DFT results

With PBEsol, we obtain for AgCuCo6 (Pmm2) an energy of mixing ΔE_mix (reference states: Co3Ag and Co3Cu, both in space group Pmmn) of 13.78 meV/atom, a Voigt-Reuss-Hill Poisson ratio ν_VRH of 0.326, a longitudinal sound velocity v_l (polycrystalline) of 5.661 km s⁻¹, a transverse wave speed c_T in a polycrystalline solid of 2.875 km s⁻¹ and a θ_D from elastic constants of 426.9 K.